DFT results

rhombohedral Al2Pt4MgY (#166) was studied in r2SCAN, where its Y 4d orbital occupancy per atom equals 1.9, its occupied Y 4d band center relative to the Fermi level equals -2.45 eV, its Pt 5d orbital occupancy per atom equals 9.1, its occupied Pt 5d band center relative to the Fermi level equals -3.61 eV, its Al 3p orbital occupancy per atom equals 2.3 and its occupied Al 3p band center relative to the Fermi level equals -3.92 eV.